Mo(CO)6 adsorbed on Mo(321) precovered with 6.6 CO per nm², 1.67 nm² cell by rev-vdW-DF2 (remark: an adsorbed state may be short-lived) => shortest Mo_ads–Mo_surf distance 2.87 Å, shortest interfacial C–Mo bond, adsorbate C to surface Mo 2.12 Å, shortest interfacial O–Mo bond, adsorbate O to surface Mo 2.08 Å, r_max(Mo–C), adsorbate-internal bonds 2.23 Å, r_max(C–O), adsorbate-internal bonds 1.41 Å